With DFT-PBEsol, we obtain for EuAg₂GaGe (space group I4mm) a shear sound speed (polycrystalline) of 1.975 km s⁻¹ and a Debye temperature from elastic constants of 242.4 K.
With DFT-PBEsol, we obtain for Ga₄Al₂P₃As₃ (space group P4̄m2) (uniaxial strain ε = +4.5% along [100]) (remark: without LO-TO splitting) a highest-frequency Γ mode without LO–TO splitting of 416 cm^-1.